First-principles data

Within ωB97M-V//r2SCAN+rVV10, the reaction O-[C4H12NSi]* + AlMe2(OiPr) → O-AlMe(OiPr)* + [C4H12NSi]Me (AlMe2(OiPr) = isopropoxodimethylaluminium) at a full inhibitor layer of bis(dimethylamino)dimethylsilane (bound by SiMe2(NMe2)2 + H* → SiC4H12N* + C2H7N; 2.1 per nm²) on amorphous SiO2 with 4.1 OH per 100 Å² of surface (in-plane cell area 1.45 nm²) (remark: not checked against measurements; one patch of a glass that a learned potential made; the slab has a lower form) is found to have a transition-state energy relative to the separated reactants of 0.56 eV, an activation energy Ea referenced to the adsorbed state of 2.03 eV, a ΔE_rxn (separated reactants → adsorbed products) of -1.59 eV and a reaction energy from the separated reactants to the separated products of -0.24 eV.